Computed values

* Al4PAs2Sb (space group Pm): WC (remark: doubtful) electron band mass 0.19 m₀
* MgZn2O3 (space group No. 12), biaxially strained by +0.75% in the (001) plane: DFT-PBEsol electron band mass 0.22 m₀
* PbTi2SnO6 (space group P4/mmm), at 4.5 GPa: PBE+U (remark: doubtful) electron band mass 0.70 m₀
* BaSrTi2O6 (space group P4/mmm), +3% biaxial strain in the (001) plane: DFT-PBEsol electron band mass 0.59 m₀
* YGaO3 (space group C2/m): DFT-PBEsol electron band mass 0.40 m₀
* ordered Mg0.75Zn0.25S0.75Se0.25 (space group No. 25), biaxially strained by -2% in the (001) plane: GLLB-SC electron band mass 0.27 m₀
* CaFe2ZrO6 (space group No. 146): DFT-PBE (remark: doubtful) electron band mass 3.94 m₀
* ordered Ge0.5Si0.5O2 (space group No. 65): GLLB-SC electron band mass 0.37 m₀
* SrPbTi2O6 (space group Amm2), -3% biaxial strain in the (001) plane: DFT-PBE (remark: doubtful) electron band mass 0.92 m₀
* ScPb2NbO6 (space group No. 25): DFT-PBE (remark: doubtful) electron band mass 0.92 m₀
* Na2AgI3 (space group No. 164): DFT-r2SCAN electron band mass 0.27 m₀
* YScSi2O7 (space group C2), +3.6% biaxial strain in the (001) plane, other dimensions held: DFT-PBEsol electron band mass 2.13 m₀
* CdGeSb2Se5 (space group No. 156), +1% equibiaxial strain in (0001), other strain components zero: rev-vdW-DF2 (remark: doubtful: the gap is so narrow that the bands may be inverted) electron band mass 0.15 m₀
* ScIn2GaO6 (space group No. 146): DFT-PBE electron band mass 0.28 m₀
* WSSe (space group No. 156), biaxially strained by +0.8% in the (0001) plane: GFN1-xTB (tight binding) (remark: doubtful) electron band mass 0.91 m₀
* Ca3HfTiO7 (space group No. 107): DFT-PBEsol electron band mass 0.65 m₀
* silver tetrathiophosphate (space group No. 31), +3.6% equibiaxial strain in (001), other strain components zero: DFT-r2SCAN electron band mass 0.23 m₀
* SbTiNbO6 (space group No. 2), biaxially strained by +1% in the (001) plane: DFT-r2SCAN (remark: doubtful) electron band mass 1.77 m₀
* CdSnMg2O4 (space group No. 44): mBJ electron band mass 0.75 m₀
* barium calcium tungstate (space group No. 87), -4.5% equibiaxial strain in (110), other strain components zero: DFT-r2SCAN (remark: doubtful) electron band mass 0.82 m₀
* zirconium orthosilicate (space group No. 44), strained +3.6% in shear between [100] and [001]: DFT-PBE electron band mass 0.69 m₀
* Li2H2OS (space group No. 6): vdW-DF-cx electron band mass 0.53 m₀
* SrAl2Se4 (space group No. 66): PBEsol+D3(BJ) electron band mass 0.21 m₀
* ordered MgSe0.75Te0.25 (space group No. 156): mBJ electron band mass 0.27 m₀
* cubic strontium nickel tungstate (space group No. 225): DFT-r2SCAN (remark: doubtful) electron band mass 0.81 m₀
* ordered SnS1.25Se0.75 (space group No. 160): DFT (LDA) electron band mass 0.31 m₀
* ordered InGa0.5Al0.5O3 (space group No. 8): DFT-PBE electron band mass 0.21 m₀
* 27R-SiC (space group R3m), +2% biaxial strain in the (0001) plane: DFT-PBEsol electron band mass 0.38 m₀; vs observed: unstrained SiC (phase not stated): electron mass 0.6 m_e (mean value)
* LaLiH2F2 (space group No. 160): PBE+D3(BJ) (remark: doubtful) electron band mass 2.79 m₀
* ordered Ge0.4Si0.6 (space group No. 166): DFT-PBE electron band mass 0.27 m₀
* MgCd2Se3 (space group P21), +0.5% uniaxial strain along [010]: DFT-r2SCAN electron band mass 0.15 m₀
* ordered Si0.75Ge0.25O2 (space group No. 148), biaxially strained by -1.5% in the (0001) plane: rev-vdW-DF2 electron band mass 0.38 m₀